Q: What does LAK on r²SCAN geometries give for an In atom (bonded to 6 O at 2.03 to 2.29 Å) in amorphous In-Ga oxide (In:Ga = 1:1) (defect-free, quenched sample 8) (remark: such values missed their lab check, which had only other elements; a learned potential made the glass)?
A: The ¹¹⁵In quadrupole coupling C_Q (eQV_zz/h) is -226 MHz.

Task: estimate the r²SCAN with semicore states result for an In atom (bonded to 6 O at 2.13 to 2.46 Å) in amorphous In-Ga mixed oxide with a molar In-to-Ga ratio of 2:1 (pristine, quenched model 7) (remark: such values missed their lab check, which had only other elements; a learned potential made the glass).
Answer: ¹¹⁵In quadrupole coupling C_Q (eQV_zz/h) 186 MHz

Task: estimate the LAK on r²SCAN geometries result for an In atom (bonded to 5 O; 2.92 Å from the defect) at interstitial H (charge -1; as a hydroxyl; nearest metals Zn at 2.4 Å, Zn at 2.4 Å, Zn at 2.7 Å, Zn at 2.8 Å and Zn at 2.9 Å) in amorphous In-Zn mixed oxide with a molar In-to-Zn ratio of 1:3 (remark: such values missed their lab check, which had only other elements; a learned potential made the glass; it may ionize in a larger cell; metals trap two of the electrons, and in HSE06 such forms are almost never as stable as charge +1; includes a lasting rearrangement of the glass).
Answer: ¹¹⁵In quadrupole coupling C_Q (eQV_zz/h) 147 MHz

Task: estimate the HSE06 on r²SCAN geometries result for an In atom (bonded to 5 O and 1 H; to 6 O without the defect; 1.86 Å from the defect) at interstitial H (charge -1; as H on metal; nearest metals Zn at 1.6 Å, In at 1.9 Å, In at 2.8 Å, Ga at 3.1 Å and In at 3.4 Å) in amorphous In-Ga-Zn oxide (In:Ga:Zn = 3:2:1) (remark: such values missed their lab check, which had only other elements; a learned potential made the glass; usually not the lowest form at this charge; includes a lasting rearrangement of the glass).
Answer: ¹¹⁵In quadrupole coupling C_Q (eQV_zz/h) 251 MHz

Q: What does LAK on r²SCAN geometries give for an In atom (bonded to 5 O at 2.10 to 2.17 Å) in a-InGaZnO (In:Ga:Zn = 3:1:1) (pristine, quenched model 5) (remark: such values missed their lab check, which had only other elements; a learned potential made the glass)?
A: The ¹¹⁵In quadrupole coupling C_Q (eQV_zz/h) is 206 MHz.

Task: estimate the r2SCAN meta-GGA result for an In atom (bonded to 5 O; 3.02 Å from the defect) at interstitial H (charge +1; as a hydroxyl; nearest metals Zn at 2.4 Å, In at 2.6 Å, In at 2.7 Å, Zn at 2.9 Å and Zn at 3.0 Å) in a-InGaZnO (In:Ga:Zn = 1:1:2) (remark: such values missed their lab check, which had only other elements; a learned potential made the glass).
Answer: ¹¹⁵In quadrupole coupling C_Q (eQV_zz/h) 216 MHz and EFG tensor asymmetry 0.09

Q: What does LAK on r²SCAN geometries give for an In atom (bonded to 6 O; 3.95 Å from the defect) at an O vacancy holding one H (charge -1; as H on metal; the missing O was bonded to 4 In; nearest metals In at 1.5 Å, In at 2.1 Å, In at 2.2 Å, In at 2.5 Å and Zn at 3.7 Å) in a-InGaZnO (In:Ga:Zn = 5:1:6) (remark: such values missed their lab check, which had only other elements; a learned potential made the glass; it may ionize in a larger cell; metals trap two of the electrons, and in HSE06 such forms are almost never as stable as charge +1)?
A: The ¹¹⁵In quadrupole coupling C_Q (eQV_zz/h) is 167 MHz.

Task: estimate the r²SCAN with semicore states result for an In atom (bonded to 6 O at 2.06 to 2.39 Å) in a-InGaZnO (In:Ga:Zn = 2:3:1) (pristine, quenched model 5) (remark: such values missed their lab check, which had only other elements; a learned potential made the glass).
Answer: ¹¹⁵In quadrupole coupling C_Q (eQV_zz/h) 160 MHz

Task: estimate the r²SCAN with semicore states result for an In atom (bonded to 6 O at 2.10 to 2.46 Å) in amorphous In-Ga-Zn oxide (In:Ga:Zn = 1:1:4) (defect-free, quenched sample 5) (remark: such values missed their lab check, which had only other elements; a learned potential made the glass).
Answer: ¹¹⁵In quadrupole coupling C_Q (eQV_zz/h) 222 MHz

Task: estimate the LAK on r²SCAN geometries result for an In atom (bonded to 7 O; to 6 O without the defect; 3.71 Å from the defect) at an O vacancy holding one H (charge -1; as H on metal; the missing O was bonded to 1 Ga and 3 Zn; nearest metals Ga at 1.8 Å, Zn at 1.9 Å, Zn at 2.5 Å, Zn at 2.9 Å and Zn at 3.3 Å) in a-InGaZnO (In:Ga:Zn = 2:1:3) (remark: such values missed their lab check, which had only other elements; a learned potential made the glass; it may ionize in a larger cell; metals trap two of the electrons, and in HSE06 such forms are almost never as stable as charge +1).
Answer: ¹¹⁵In quadrupole coupling C_Q (eQV_zz/h) 166 MHz

Q: What does r²SCAN with semicore states give for an In atom (bonded to 6 O at 2.08 to 2.48 Å) in amorphous In-Ga mixed oxide with a molar In-to-Ga ratio of 3:1 (pristine, quenched model 7) (remark: such values missed their lab check, which had only other elements; a learned potential made the glass)?
A: The ¹¹⁵In quadrupole coupling C_Q (eQV_zz/h) is 291 MHz.

Task: estimate the r²SCAN with semicore states result for an In atom (bonded to 6 O at 2.04 to 2.49 Å) in amorphous In-Zn mixed oxide with a molar In-to-Zn ratio of 5:1 (pristine, quenched model 7) (remark: such values missed their lab check, which had only other elements; a learned potential made the glass).
Answer: ¹¹⁵In quadrupole coupling C_Q (eQV_zz/h) -302 MHz

Q: What does r2SCAN meta-GGA give for an In atom (bonded to 5 O; 2.12 Å from the defect) at an O vacancy holding one H (charge +1; as H on metal; the missing O was bonded to 2 In and 2 Zn; nearest metals Zn at 1.8 Å, Zn at 2.0 Å, In at 2.1 Å, In at 3.0 Å and In at 3.7 Å) in amorphous In-Zn oxide (In:Zn = 2:1) (remark: such values missed their lab check, which had only other elements; a learned potential made the glass; includes a lasting rearrangement of the glass)?
A: The ¹¹⁵In quadrupole coupling C_Q (eQV_zz/h) is -204 MHz and the EFG tensor asymmetry is 0.81.

Q: What does HSE06 on r²SCAN geometries give for an In atom (neighbours O at 2.02, 2.07, 2.22 and 2.22 Å; H at 1.74 Å; nearest metal Ga at 3.00 Å; 1.74 Å from the defect) at an O vacancy holding one H (charge -1; as H on metal; the missing O was bonded to 3 In; nearest metals In at 1.7 Å, In at 1.8 Å, In at 2.2 Å, Zn at 3.1 Å and In at 3.2 Å) in InGaZnO4 with an amorphous structure (remark: such values missed their lab check, which had only other elements; a learned potential made the glass; it may ionize in a larger cell; metals trap two of the electrons, and in HSE06 such forms are almost never as stable as charge +1)?
A: The ¹¹⁵In quadrupole coupling C_Q (eQV_zz/h) is -307 MHz and the EFG tensor asymmetry is 0.74.

Q: What does LAK on r²SCAN geometries give for an In atom (bonded to 5 O; 3.90 Å from the defect) at an O vacancy holding two H (charge +2; as one H on metal and a hydroxyl; the missing O was bonded to 3 In and 1 Zn; nearest metals In at 2.1 Å, In at 2.3 Å, Zn at 2.3 Å, In at 2.6 Å and Ga at 3.3 Å) in a-InGaZnO (In:Ga:Zn = 4:1:1) (remark: such values missed their lab check, which had only other elements; a learned potential made the glass)?
A: The ¹¹⁵In quadrupole coupling C_Q (eQV_zz/h) is -178 MHz.

Task: estimate the HSE06 on r²SCAN geometries result for an In atom (bonded to 6 O; 3.60 Å from the defect) at interstitial H (charge -1; as H on metal; nearest metals Zn at 1.7 Å, In at 1.8 Å, In at 2.8 Å, In at 2.8 Å and Ga at 3.4 Å) in amorphous In-Ga-Zn oxide (In:Ga:Zn = 3:1:2) (remark: such values missed their lab check, which had only other elements; a learned potential made the glass; usually not the lowest form at this charge; the sign means little, as η is near 1).
Answer: ¹¹⁵In quadrupole coupling C_Q (eQV_zz/h) -199 MHz

Q: What does HSE06 on r²SCAN geometries give for an In atom (bonded to 6 O; 2.62 Å from the defect) at interstitial H (charge +1; as a hydroxyl; nearest metals Ga at 2.5 Å, In at 2.6 Å, In at 2.6 Å, In at 2.9 Å and In at 3.1 Å) in amorphous In-Ga-Zn oxide (In:Ga:Zn = 5:1:3) (remark: such values missed their lab check, which had only other elements; a learned potential made the glass)?
A: The ¹¹⁵In quadrupole coupling C_Q (eQV_zz/h) is -186 MHz.

Q: What does r²SCAN with semicore states give for an In atom (bonded to 5 O at 2.10 to 2.26 Å) in amorphous In-Ga mixed oxide with a molar In-to-Ga ratio of 1:2 (pristine, quenched model 8) (remark: such values missed their lab check, which had only other elements; a learned potential made the glass)?
A: The ¹¹⁵In quadrupole coupling C_Q (eQV_zz/h) is 171 MHz.

Task: estimate the LAK on r²SCAN geometries result for an In atom (with a share of the trapped electrons; neighbours O at 2.06, 2.15, 2.28 and 2.52 Å; nearest metal In at 2.83 Å; 3.98 Å from the defect) at interstitial H (charge -1; as a hydroxyl; nearest metals In at 2.6 Å, In at 2.7 Å, In at 2.9 Å, In at 3.2 Å and In at 3.2 Å) in In2O3 with an amorphous structure (remark: such values missed their lab check, which had only other elements; a learned potential made the glass; metals trap two of the electrons, and in HSE06 such forms are almost never as stable as charge +1; includes a lasting rearrangement of the glass).
Answer: ¹¹⁵In quadrupole coupling C_Q (eQV_zz/h) 310 MHz and EFG tensor asymmetry 0.68

Q: What does HSE06 on r²SCAN geometries give for an In atom (bonded to 4 O; to 5 O without the defect; 2.44 Å from the defect) at an O vacancy (charge +2; the missing O was bonded to 1 In and 3 Zn; nearest metals Zn at 2.3 Å, In at 2.4 Å, Zn at 2.8 Å, Zn at 2.9 Å and Zn at 3.0 Å) in amorphous In-Zn mixed oxide with a molar In-to-Zn ratio of 1:2 (remark: such values missed their lab check, which had only other elements; a learned potential made the glass)?
A: The ¹¹⁵In quadrupole coupling C_Q (eQV_zz/h) is 186 MHz.

Q: What does r2SCAN meta-GGA give for an In atom (bonded to 4 O and 1 H; to 5 O without the defect; 1.94 Å from the defect) at an O vacancy holding one H (charge -1; as H on metal; the missing O was bonded to 4 In; nearest metals In at 2.0 Å, In at 2.4 Å, Zn at 2.6 Å, In at 2.8 Å and In at 2.8 Å) in a-InGaZnO (In:Ga:Zn = 10:1:1) (remark: such values missed their lab check, which had only other elements; a learned potential made the glass; it may ionize in a larger cell; metals trap two of the electrons, and in HSE06 such forms are almost never as stable as charge +1; includes a lasting rearrangement of the glass)?
A: The ¹¹⁵In quadrupole coupling C_Q (eQV_zz/h) is 324 MHz and the EFG tensor asymmetry is 0.06.

Task: estimate the r2SCAN meta-GGA result for an In atom (bonded to 6 O; to 5 O without the defect; 3.85 Å from the defect) at an O vacancy with one H 2.9 Å away (charge -1; as H on metal; the missing O was bonded to 2 Ga and 1 Zn; the metals nearest to the vacant site are In at 2.1 Å, In at 2.1 Å, Zn at 2.2 Å, Zn at 3.3 Å and Ga at 3.4 Å) in amorphous In-Ga-Zn oxide (In:Ga:Zn = 2:1:2) (remark: such values missed their lab check, which had only other elements; a learned potential made the glass; it may ionize in a larger cell; metals trap two of the electrons, and in HSE06 such forms are almost never as stable as charge +1; includes a lasting rearrangement of the glass).
Answer: ¹¹⁵In quadrupole coupling C_Q (eQV_zz/h) -113 MHz and EFG tensor asymmetry 0.27